crystal	system	method	remark	result
a 5-layer stack of WSe2 in AbA BcB CaC AbA CaC stacking	sites lettered from the bottom, anions in capitals	DFT-LDA	not checked against measurements	valence band maximum relative to the vacuum above -5.049 eV; conduction band minimum relative to the vacuum above -4.107 eV
two-layer ZrSe2 with antiparallel alignment and atomic planes ordered AbC AcB from bottom to top	2 GPa out-of-plane compression, bottom-to-top site notation, anions capitalized	rev-vdW-DF2	not checked against measurements	valence band maximum relative to the vacuum above -5.656 eV; conduction band minimum relative to the vacuum above -5.321 eV
bilayer of WSSe (S-W-Se from the bottom) on MoSSe (S-Mo-Se from the bottom) in AbA CaC stacking	sites labeled bottom to top, uppercase for anions and lowercase for cations, strained to the same lattice parameter	r²SCAN+rVV10	not checked against measurements	valence band maximum relative to the vacuum above (at Γ) -4.630 eV; share of the valence band maximum on layer 1 from the bottom 80 %; share of the valence band maximum on layer 2 from the bottom 20 %; conduction band minimum relative to the vacuum above (at K) -3.463 eV; share of the conduction band minimum on layer 1 from the bottom 0.00 %; share of the conduction band minimum on layer 2 from the bottom 100 %
5L MoS2 (AbA BcB AbA CaC AcA)	registry given bottom first, anions in caps	rev-vdW-DF2	not checked against measurements	valence band maximum relative to the vacuum above -5.451 eV; conduction band minimum relative to the vacuum above -4.545 eV
antiparallel bilayer of Bi2Se3 on InSe in AbbA CbAcB stacking	sites labeled bottom to top, uppercase for anions and lowercase for cations, strained to the same lattice parameter	r²SCAN+rVV10	not checked against measurements	valence band maximum relative to the vacuum above (at 0.12 of the way from Γ to K) -5.830 eV; share of the valence band maximum on layer 1 from the bottom 58 %; share of the valence band maximum on layer 2 from the bottom 42 %; conduction band minimum relative to the vacuum above (at Γ) -4.801 eV; share of the conduction band minimum on layer 1 from the bottom 8 %; share of the conduction band minimum on layer 2 from the bottom 92 %
bilayer of H-WSTe (S-W-Te from the bottom) on WSe2 in AbA BcB stacking	sites labeled bottom to top, uppercase for anions and lowercase for cations, strained to the same lattice parameter	HSE06 on r²SCAN+rVV10 geometries	not checked against measurements	valence band maximum relative to the vacuum above (at Γ) -3.928 eV; share of the valence band maximum on layer 1 from the bottom 59 %; share of the valence band maximum on layer 2 from the bottom 41 %; conduction band minimum relative to the vacuum above (at 0.56 of the way from Γ to K) -2.849 eV; share of the conduction band minimum on layer 1 from the bottom 3 %; share of the conduction band minimum on layer 2 from the bottom 97 %
two-layer PtS2 with antiparallel alignment and atomic planes ordered AbC AcB from bottom to top	2 GPa out-of-plane compression, bottom-to-top site notation, anions capitalized	DFT-LDA	not checked against measurements	valence band maximum relative to the vacuum above -5.678 eV; conduction band minimum relative to the vacuum above -4.858 eV
bilayer of PtSSe (S-Pt-Se from the bottom) on H-MoTe2 in AbA CaB stacking	sites labeled bottom to top, uppercase for anions and lowercase for cations, strained to the same lattice parameter	HSE06 on r²SCAN+rVV10 geometries	not checked against measurements	valence band maximum relative to the vacuum above (at K) -4.665 eV; share of the valence band maximum on layer 1 from the bottom 98 %; share of the valence band maximum on layer 2 from the bottom 2 %; conduction band minimum relative to the vacuum above (at 0.73 of the way from Γ to K) -3.915 eV; share of the conduction band minimum on layer 1 from the bottom 4 %; share of the conduction band minimum on layer 2 from the bottom 96 %
4-layer stack of BN in Ab Bc Ab Ba stacking	registry given bottom first, anions in caps	optB86b-vdW	not checked against measurements	valence band maximum relative to the vacuum above -6.009 eV; conduction band minimum relative to the vacuum above -1.694 eV
antiparallel ZrS2/GaSe heterobilayer with AbbA CbA stacking (ZrS2 on top)	sites labeled bottom to top, uppercase for anions and lowercase for cations, strained to the same lattice parameter	rev-vdW-DF2	not checked against measurements	valence band maximum relative to the vacuum above -6.031 eV; conduction band minimum relative to the vacuum above -5.432 eV
4-layer stack of H-MoTe2 in AbA BaB AbA BaB stacking	registry given bottom first, anions in caps	rev-vdW-DF2	not checked against measurements	valence band maximum relative to the vacuum above -4.985 eV; conduction band minimum relative to the vacuum above -4.185 eV
monolayer MoSe2 capped with one layer of H-MoSTe (inner Te, central Mo, outer S) in the AbA CbC arrangement	sites labeled bottom to top, uppercase for anions and lowercase for cations, strained to the same lattice parameter	DFT-LDA	not checked against measurements	valence band maximum relative to the vacuum above -6.191 eV; conduction band minimum relative to the vacuum above -5.279 eV
single-layer HfS2 stacked on polar single-layer Ga2S3 with the α-In2Se3 structure	1×1 HfS2 on the octahedral side of a 1×1 polar layer, the latter strained to match with its dipole pointing away from the interface	rev-vdW-DF2 with spin-orbit coupling	not checked against measurements	valence band maximum relative to the vacuum above (at Γ) -6.454 eV; share of the valence band maximum on layer 1 from the bottom 0.00 %; share of the valence band maximum on layer 2 from the bottom 100 %; conduction band minimum relative to the vacuum above (at M) -5.404 eV; share of the conduction band minimum on layer 1 from the bottom 13 %; share of the conduction band minimum on layer 2 from the bottom 87 %
α-In2Se3-like Ga2S3 homobilayer in AbBcA BaCcB registry (bottom layer tetrahedral side down, top layer tetrahedral side up)	registry given bottom first, anions in caps	DFT-LDA	not checked against measurements	valence band maximum relative to the vacuum above -5.350 eV; conduction band minimum relative to the vacuum above -3.790 eV
two-layer PtSe2 with antiparallel alignment and atomic planes ordered AbC AcB from bottom to top	anion sites in capitals, lowest plane first, at a biaxial strain of -2%	r²SCAN+rVV10	not checked against measurements	valence band maximum relative to the vacuum above (at 0.24 of the way from Γ to K) -5.452 eV; share of the valence band maximum on layer 1 from the bottom 53 %; share of the valence band maximum on layer 2 from the bottom 47 %; conduction band minimum relative to the vacuum above (at 0.75 of the way from Γ to K) -4.501 eV; share of the conduction band minimum on layer 1 from the bottom 35 %; share of the conduction band minimum on layer 2 from the bottom 65 %
a parallel bilayer of SnSe2 on GaSe in AbbA CaB stacking	sites lettered from the bottom, anions in capitals, strained to a common lattice	optB86b-vdW	not checked against measurements	valence band maximum relative to the vacuum above -5.822 eV; conduction band minimum relative to the vacuum above -5.398 eV
antiparallel bilayer of H-WTe2 on H-MoTe2 in AbA CbC stacking	sites labeled bottom to top, uppercase for anions and lowercase for cations, strained to the same lattice parameter	optB86b-vdW	not checked against measurements	valence band maximum relative to the vacuum above -4.856 eV; conduction band minimum relative to the vacuum above -3.863 eV
5-layer stack of WS2 in AbA BcB CaC AcA CbC stacking	registry given bottom first, anions in caps	rev-vdW-DF2	not checked against measurements	valence band maximum relative to the vacuum above -5.435 eV; conduction band minimum relative to the vacuum above -4.373 eV
ML NbOI2 (NbOI2 structure)	with -4% biaxial strain applied, after relaxing an initially polar structure	PBEsol with spin-orbit coupling	not checked against measurements; it has no polar well	valence band maximum relative to the vacuum above (at Γ) -4.841 eV; conduction band minimum relative to the vacuum above (at Γ) -4.477 eV
multilayer MoSe2 with 4 layers in an AbA–CaC–BcB–CbC arrangement	registry given bottom first, anions in caps	optB86b-vdW	not checked against measurements	valence band maximum relative to the vacuum above -5.164 eV; conduction band minimum relative to the vacuum above -4.217 eV
ML SnS (SnS structure)	with -1% biaxial strain applied, after relaxing an initially polar structure	PBEsol with spin-orbit coupling	not checked against measurements	valence band maximum relative to the vacuum above (at 0.75 of the way from Γ to X) -4.405 eV; conduction band minimum relative to the vacuum above (at 0.80 of the way from Γ to Y) -3.227 eV
4-layer stack of InSe in AbbA BccB CbbC AccA stacking	registry given bottom first, anions in caps	r²SCAN+rVV10	not checked against measurements	valence band maximum relative to the vacuum above (at 0.11 of the way from Γ to K) -5.734 eV; share of the valence band maximum on layer 1 from the bottom 16 %; share of the valence band maximum on layer 2 from the bottom 34 %; share of the valence band maximum on layer 3 from the bottom 34 %; share of the valence band maximum on layer 4 from the bottom 16 %; conduction band minimum relative to the vacuum above (at Γ) -4.550 eV
antiparallel PtS2/GaS heterobilayer with AbbA CbA stacking (PtS2 on top)	sites labeled bottom to top, uppercase for anions and lowercase for cations, strained to the same lattice parameter	DFT-LDA	not checked against measurements	valence band maximum relative to the vacuum above -6.069 eV; conduction band minimum relative to the vacuum above -4.722 eV
a parallel bilayer of PtSe2 on ZrS2 in AbC AbC stacking	sites lettered from the bottom, anions in capitals, strained to a common lattice	DFT-LDA	not checked against measurements	valence band maximum relative to the vacuum above -5.711 eV; conduction band minimum relative to the vacuum above -5.501 eV